r2SCAN+rVV10 run on β-Si3N4(0001) with 6.0 OH and 6.0 NH per nm², carrying the product of Mo(cht)(CO)3 → Mo(cht)(CO)2* + CO, H2 adsorbed, 1.50 nm² cell (remark: the precursor's own reaction is doubtful; the slab has a lower form) finished: change in surface dipole moment per simulation cell upon adsorption (positive when its positive end faces outward) = 0.00 e Å, ZPVE contribution to the adsorption energy = 0.05 eV, ΔS_ads (harmonic, 250 °C, 1 bar) = -70 J/(mol K)
transition-state theory on r2SCAN+rVV10 run on bare TaN(100) (cubic, distorted), bis(acetylacetonato)dioxomolybdenum adsorbed, 1.54 nm² cell, gas at 10 Pa (remark: not checked against measurements; a structure isn't fully relaxed; crowded by its periodic images; the adsorbed molecule has a nearly broken bond; the ideal slab's distortion is peculiar to this cell) finished: log10(θ) at adsorption-desorption equilibrium for the intact molecule, 250 °C, reactions ignored = 0.0
transition-state theory on r2SCAN+rVV10 run on bare Pt(111), H2O adsorbed on a full inhibitor layer of ethanol (bound by EtOH → C2H5O* + ½ H2; 4.2 per nm²), 1.67 nm² cell, gas at 10 Pa (remark: this method missed its lab check on layers' densities and losses) finished: log10(θ) at adsorption-desorption equilibrium for the intact molecule, 250 °C, reactions ignored = -5.2
transition-state theory on optB88-vdW//r2SCAN+rVV10 run on hydroxylated monoclinic ZrO2(-111) with 4.5 bridging OH nm⁻², reaction [C4H9S]* + Zr(NMe2)4 → NMe2* + [C4H9S]Zr(NMe2)3 (Zr(NMe2)4 = tetrakis(dimethylamido)zirconium) at a full inhibitor layer of butanethiol (bound by BuSH + OH* → C4H9S* + H2O; 3.0 per nm²), less one molecule per cell,, 1.33 nm² cell, gas at 10 Pa (remark: not checked against measurements; no saddle was found; the adsorbed product is only the whole precursor, with a bridging ligand; the products lie above the transition state; with estimated vibrations) finished: log₁₀ of the net reaction rate per surface site (s⁻¹) at 150 °C, side reactions ignored = -3.0, log₁₀ of the net reaction rate per surface site (s⁻¹) at 250 °C, side reactions ignored = -1.7, log₁₀ of the net reaction rate per surface site (s⁻¹) at 350 °C, side reactions ignored = -0.9
r2SCAN+rVV10 run on bare W(110), reaction Hf(NMe2)4 → C8H23HfN4* + H* (by C-H scission; Hf(NMe2)4 = tetrakis(dimethylamido)hafnium) at a full inhibitor layer of diethyl disulfide (bound by Et2S2 → 2 C2H5S*; 2.7 per nm²), less one molecule per cell,, 1.48 nm² cell (remark: an unconfirmed saddle) finished: reacting C-H distance at the transition state = 1.57 angstrom, reacting H-W distance at the transition state = 1.82 angstrom, reacting C-W distance at the transition state = 2.51 angstrom
rev-vdW-DF2//r2SCAN+rVV10 run on non-crystalline HfO2 with 6.7 surface OH groups per square nanometer, reaction Hf(NMe2)4 → HfC8H24N4(H)* (in which the surface's O-H bond parts, with what it took from the surface in brackets; Hf(NMe2)4 = tetrakis(dimethylamido)hafnium) at a full inhibitor layer of dichlorodimethylsilane (bound by SiMe2Cl2 + H* → SiC2H6Cl* + HCl; 3.3 per nm²), 1.19 nm² cell (remark: not checked against measurements; one patch of a glass that a learned potential made) finished: apparent barrier (transition state vs. separated reactants) = 0.28 eV, energy barrier with respect to the adsorbed state = 0.85 eV, adsorbed-product state energy with respect to the isolated reactants = -0.26 eV
rev-vdW-DF2//r2SCAN+rVV10 run on bare TiN(100) surface, reaction [C4H9S]* + NiCp2 → C5H5* + [C4H9S]Ni(C5H5) (NiCp2 = bis(cyclopentadienyl)nickel) at a full inhibitor layer of butanethiol (bound by BuSH → C4H9S* + ½ H2; 5.6 per nm²), less one molecule per cell,, 1.78 nm² cell (remark: not checked against measurements; from a constrained structure, not a true saddle; the reference layer relaxed to a lower form) finished: apparent barrier (transition state vs. separated reactants) = 3.90 eV, energy barrier with respect to the adsorbed state = 4.32 eV
transition-state theory on rev-vdW-DF2//r2SCAN+rVV10 run on non-crystalline SiO2 with 4.1 surface OH groups per square nanometer, reaction O-H* + Mn(iPr-amd)2 → O-Mn(iPr-amd)* + HiPr-amd (Mn(iPr-amd)2 = bis(N,N'-diisopropylacetamidinato)manganese) at a full inhibitor layer of (dimethylamino)trimethylsilane (bound by SiMe3(NMe2) + H* → SiC3H9* + C2H7N; 2.8 per nm²), less one molecule per cell,, 1.45 nm² cell, gas at 10 Pa (remark: not checked against measurements; crowded by its periodic images; one patch of a glass that a learned potential made; the slab has a lower form; with estimated vibrations) finished: log₁₀ of the net reaction rate per surface site (s⁻¹) at 150 °C, side reactions ignored = -5.9, log₁₀ of the net reaction rate per surface site (s⁻¹) at 250 °C, side reactions ignored = -5.9, log₁₀ of the net reaction rate per surface site (s⁻¹) at 350 °C, side reactions ignored = -5.9
rev-vdW-DF2//r2SCAN+rVV10 run on clean Cu(111), pentakis(dimethylamido)tantalum adsorbed on a full inhibitor layer of aniline (bound by aniline → C6H6N* + ½ H2; 5.4 per nm²), 1.48 nm² cell (remark: not checked against measurements) finished: adsorption energy for molecular (undissociated) adsorption, negative if favorable = -0.56 eV
transition-state theory on optB88-vdW//r2SCAN+rVV10 run on clean Ru(0001), reaction TiCl4 → TiCl3* + Cl* at a full inhibitor layer of bis(dimethylamino)dimethylsilane (bound by SiMe2(NMe2)2 → SiC6H17N2* + ½ H2; 1.9 per nm²), 1.57 nm² cell, gas at 10 Pa (remark: not checked against measurements; from a constrained structure, not a true saddle; the adsorbed precursor is ionized, so this holds only at about one per cell; the inhibitors move aside, over an unknown barrier; the rate leaves out the wait in a deeper state, so may be far too fast; the top may be a constrained point on the way into the layer; with estimated vibrations) finished: log10(k/s⁻¹) from the adsorbed state at 250 °C = 8.6
ωB97M-V//r2SCAN+rVV10 run on native Mo oxide modelled as amorphous MoO3 at an OH density of 4.1 nm⁻², after the reaction O-H* + MoF6 → O-MoF5* + HF, H2 adsorbed, 1.46 nm² cell (remark: not checked against measurements; one patch of a glass that a learned potential made; the precursor's own reaction is doubtful) finished: adsorption energy for molecular (undissociated) adsorption, negative if favorable = -0.09 eV
r2SCAN+rVV10 run on clean Rh(111), tricarbonyl(trimethylenemethane)ruthenium adsorbed on a full inhibitor layer of (dimethylamino)trimethylsilane (bound by SiMe3(NMe2) → SiC5H14N* + ½ H2; 2.0 per nm²), less one molecule per cell,, 0.99 nm² cell (remark: crowded by its periodic images; r2SCAN+rVV10's magnetism here may be an artefact; the inhibitors move aside, over an unknown barrier) finished: closest approach of the molecule's C to any surface Rh atom = 1.99 angstrom, z-position of the precursor Ru relative to the top heavy atom of the undisturbed layer = -2.4 angstrom, Q_Bader(adsorbate) = -0.96 e
transition-state theory on optB88-vdW//r2SCAN+rVV10 run on GaN(0001) slab in which three of every four top gallium atoms carry OH and the fourth carries H2O, reaction Ru(tmm)(CO)3 → Ru(tmm)(CO)2* + CO (Ru(tmm)(CO)3 = tricarbonyl(trimethylenemethane)ruthenium), 1.05 nm² cell, gas at 10 Pa (remark: r2SCAN+rVV10 missed its lab check on sticking probabilities; the polar slab has an unscreened field; the slab has a lower form) finished: Arrhenius activation energy of the surface reaction starting from the adsorbed state at 250 °C = 1.59 eV, log10(k/s⁻¹) from the adsorbed state at 250 °C = -2.2, lg(k_rev/s⁻¹), T = 250 °C = 8.8, log10 of the reactive sticking coefficient at 250 °C = -14.5
transition-state theory on rev-vdW-DF2//r2SCAN+rVV10 run on clean Ir(111), reaction Ru(EtCp)2 → Ru(EtCp)* + EtCp* (Ru(EtCp)2 = bis(ethylcyclopentadienyl)ruthenium), 1.02 nm² cell, gas at 10 Pa (remark: this method missed its lab check on sticking probabilities; a higher saddle may lie on the way; crowded by its periodic images; the adsorbed molecule has a nearly broken bond) finished: log₁₀ of the net reaction rate per surface site (s⁻¹) at 150 °C, side reactions ignored = 4.1, log₁₀ of the net reaction rate per surface site (s⁻¹) at 250 °C, side reactions ignored = 4.0, log₁₀ of the net reaction rate per surface site (s⁻¹) at 350 °C, side reactions ignored = 3.7, log₁₀ of the net reaction rate per surface site (s⁻¹) at 450 °C, side reactions ignored = 3.4
rev-vdW-DF2//r2SCAN+rVV10 run on clean Mo(110), reaction Ta(NtBu)(NMe2)3 → C10H26N4Ta* + H* (by C-H scission; Ta(NtBu)(NMe2)3 = (tert-butylimido)tris(dimethylamido)tantalum) at a full inhibitor layer of butanethiol (bound by BuSH → C4H9S* + ½ H2; 5.9 per nm²), 1.54 nm² cell (remark: not checked against measurements; from a constrained structure, not a true saddle; the inhibitors move aside, over an unknown barrier) finished: apparent barrier (transition state vs. separated reactants) = 6.25 eV, energy barrier with respect to the adsorbed state = 6.80 eV, shift of the transition-state energy by the inhibitor, inhibited less uninhibited surface, each at its best site = 9.23 eV
transition-state theory on HSE06-D3(BJ)//r2SCAN+rVV10 run on rutile SnO2(110) bearing 4.7 on-top (terminal) OH and 4.7 bridging OH per square nanometre, reaction O-H* + MoO2Cl2 → O-MoOCl2(OH)*, 1.29 nm² cell, gas at 10 Pa (remark: r2SCAN+rVV10 missed its lab check on sticking probabilities; a lower path may exist; other bonds change too; sensitive to the slab's thickness; with estimated vibrations) finished: log10(k/s⁻¹) from the adsorbed state at 250 °C = 8.2
transition-state theory on optB88-vdW//r2SCAN+rVV10 run on non-crystalline Al2O3 with 7.2 surface OH groups per square nanometer, MoO2Cl2 adsorbed on a full inhibitor layer of trimethoxy(phenyl)silane (bound by SiPh(OMe)3 + H* → SiC8H11O2* + CH4O; 1.8 per nm²), less one molecule per cell,, 1.11 nm² cell, gas at 10 Pa (remark: not checked against measurements; one patch of a glass that a learned potential made; the slab has a lower form; with estimated vibrations) finished: log10(θ) at adsorption-desorption equilibrium for the intact molecule, 400 °C, reactions ignored = -3.6
rev-vdW-DF2//r2SCAN+rVV10 run on bare CoSi2(111), ending in a Si-Co-Si trilayer, reaction MoO2Cl2 → MoO2Cl* + Cl* at a full inhibitor layer of butanethiol (bound by BuSH → C4H9S* + H*; 3.6 per nm²), less one molecule per cell,, 1.10 nm² cell (remark: not checked against measurements) finished: apparent barrier (transition state vs. separated reactants) = -1.68 eV, energy barrier with respect to the adsorbed state = 0.29 eV, shift of the transition-state energy by the inhibitor, inhibited less uninhibited surface, each at its best site = 0.87 eV, adsorbed-product state energy with respect to the isolated reactants = -1.77 eV
HSE06-D3(BJ)//r2SCAN+rVV10 run on Si(100)-(2×1), with one OH and one H on each dimer, and every OH on the same side of the row, MoCl5 adsorbed on a full inhibitor layer of (dimethylamino)trimethylsilane (bound by SiMe3(NMe2) + H* → SiC3H9* + C2H7N; 3.4 per nm²), 1.18 nm² cell (remark: not checked against measurements; its electronic state is in doubt) finished: adsorption energy for molecular (undissociated) adsorption, negative if favorable = -0.62 eV
rev-vdW-DF2//r2SCAN+rVV10 run on clean Co(0001), reaction Mo(NtBu)2(NMe2)2 → Mo(NtBu)2(NMe2)* + NMe2* (Mo(NtBu)2(NMe2)2 = bis(tert-butylimido)bis(dimethylamido)molybdenum), 1.47 nm² cell (remark: not checked against measurements) finished: adsorbed-product state energy with respect to the isolated reactants = -3.06 eV
optB88-vdW//r2SCAN+rVV10 run on hydroxylated hexagonal La2O3(0001) slab with a surface OH concentration of 10.0 nm⁻², bis(ethylcyclopentadienyl)ruthenium adsorbed on a full inhibitor layer of butanethiol (bound by BuSH + OH* → C4H9S* + H2O; 5.8 per nm²), 1.20 nm² cell (remark: not checked against measurements; crowded by its periodic images; the slab has a lower form; the surface has many forms, and lower ones may exist) finished: adsorption energy for molecular (undissociated) adsorption, negative if favorable = -0.77 eV
r2SCAN+rVV10 run on amorphous WO3 with 4.1 OH/nm² (model of the native oxide on W), reaction O-H* + HfCl4 → O-HfCl3* + HCl at a full inhibitor layer of trimethoxy(propyl)silane (bound by Si(nPr)(OMe)3 + H* → SiC5H13O2* + CH4O; 2.0 per nm²), 1.46 nm² cell (remark: not checked against measurements; a higher saddle may lie on the way; an unconfirmed saddle; one patch of a glass that a learned potential made) finished: apparent barrier (transition state vs. separated reactants) = 0.19 eV, energy barrier with respect to the adsorbed state = 1.18 eV, shift of the transition-state energy by the inhibitor, inhibited less uninhibited surface, each at its best site = 1.01 eV
HSE06-D3(BJ)//r2SCAN+rVV10 run on amorphous TiO2 with 4.1 OH per nm², carrying the product of O-H* + Ru(EtCp)(NC4H4) → O-Ru(EtCp)* + pyrrole, reaction Ru(EtCp)* + H2 → RuH* + EtCpH, 1.46 nm² cell (remark: not checked against measurements; from a constrained structure, not a true saddle; one patch of a glass that a learned potential made) finished: energy barrier with respect to the adsorbed state = 1.74 eV, apparent barrier (transition state vs. separated reactants) = 1.45 eV
transition-state theory on HSE06-D3(BJ)//r2SCAN+rVV10 run on amorphous Si2N2O with surface coverages of 1.7 nm⁻² for NH2, 3.4 nm⁻² for OH and 3.4 nm⁻² for NH, reaction O-H* + Ru(PhEt)(Et-chd) → O-Ru(PhEt)(Et-chd·H)* (Ru(PhEt)(Et-chd) = (1-ethyl-1,4-cyclohexadiene)(ethylbenzene)ruthenium), 1.18 nm² cell, gas at 10 Pa (remark: r2SCAN+rVV10 missed its lab check on sticking probabilities; a lower path may exist; its edge-sharing tetrahedra may be unusually reactive; one patch of a glass that a learned potential made; the product can fall back, so it assumes a further step that takes 1 s; the slab has a lower form) finished: log₁₀ of the net reaction rate per surface site (s⁻¹) at 150 °C, side reactions ignored = -13.3, log₁₀ of the net reaction rate per surface site (s⁻¹) at 250 °C, side reactions ignored = -13.9, log₁₀ of the net reaction rate per surface site (s⁻¹) at 350 °C, side reactions ignored = -14.3, log₁₀ of the net reaction rate per surface site (s⁻¹) at 450 °C, side reactions ignored = -14.5
HSE06-D3(BJ)//r2SCAN+rVV10 run on wurtzite CoO(0001) with 5.7 bridging OH per nm² (a model of cobalt's native oxide), reaction C4H9S* + H2O → BuSH + OH* at a full inhibitor layer of butanethiol (bound by BuSH + OH* → C4H9S* + H2O; 5.7 per nm²), 1.40 nm² cell (remark: r2SCAN+rVV10 missed its lab check on layers' densities and losses; includes a rearrangement of the surface) finished: energy barrier with respect to the adsorbed state = 0.40 eV
r2SCAN+rVV10 run on Cu2O(100) with 5.6 bridging OH per nm² (a model of copper's native oxide), carrying the product of O-H* + Ru(dmpd)2 → O-Ru(dmpd)* + Hdmpd, reaction Ru(dmpd)* + H2 → RuH* + Hdmpd, 1.43 nm² cell (remark: the precursor's own reaction is doubtful; the reference surface relaxed to a lower form) finished: q_Bader of the reacting Ru atom at the transition state = 0.79 e
rev-vdW-DF2//r2SCAN+rVV10 run on Si0.5Ge0.5(100)-(2×1), with one H on each dimer atom, reaction Si-H* + MoOCl4 → Si-Cl* + MoHOCl3, 1.22 nm² cell (remark: r2SCAN+rVV10 missed its lab check on barriers; a higher saddle may lie on the way; a lower path may exist; an electron probably moves on adsorption; one random arrangement of the alloy) finished: energy barrier with respect to the adsorbed state = 0.87 eV
transition-state theory on r2SCAN+rVV10 (no better than guessing on published processes) run on bare Cu(111) versus hydroxylated wurtzite ZnO(0001), with 5.6 bridging OH per nm², initial uptake of tetrakis(ethylmethylamido)hafnium with no inhibitor, precursor at 10 Pa (remark: this method missed its lab check on sticking probabilities; first steps on ideal surfaces, not a film's selectivity; this approach missed its lab check on selectivity; uptake on Cu(111) may be too high; uptake on ZnO may be too high) finished: lg of the substrate-to-substrate uptake rate ratio, Cu(111) divided by ZnO, T = 150 °C = 0.0, lg of the substrate-to-substrate uptake rate ratio, Cu(111) divided by ZnO, T = 250 °C = 0.0, lg of the substrate-to-substrate uptake rate ratio, Cu(111) divided by ZnO, T = 350 °C = 0.0
transition-state theory on optB88-vdW//r2SCAN+rVV10 (no better than guessing on published processes) run on bare Cu(111) as against amorphous TiO2 with 4.1 × 10¹⁴ OH/cm², initial uptake of tetraisopropoxohafnium with no inhibitor, precursor at 10 Pa (remark: r2SCAN+rVV10 missed its lab check on sticking probabilities; first steps on ideal surfaces, not a film's selectivity; one patch of a glass that a learned potential made; this approach missed its lab check on selectivity; uptake on Cu(111) may be too high; uptake on TiO2 may be too high) finished: lg of the substrate-to-substrate uptake rate ratio, Cu(111) divided by TiO2, T = 250 °C = -0.1, lg of the substrate-to-substrate uptake rate ratio, Cu(111) divided by TiO2, T = 350 °C = -0.8
RPBE//r2SCAN+rVV10 run on bare WC(0001), ending in W, reaction HfCp(NMe2)3 → C11H22HfN3* + H* (by C-H scission; HfCp(NMe2)3 = (cyclopentadienyl)tris(dimethylamido)hafnium), 0.88 nm² cell (remark: not checked against measurements) finished: adsorbed-product state energy with respect to the isolated reactants = -0.85 eV